First-principles data

Formula; Space group; Method; Shortest Zn–Br bond length [angstrom]; Shortest Ag–Br bond length [angstrom]
Ag2ZnBr4; I-42m; r2SCAN+rVV10; 2.42; 2.68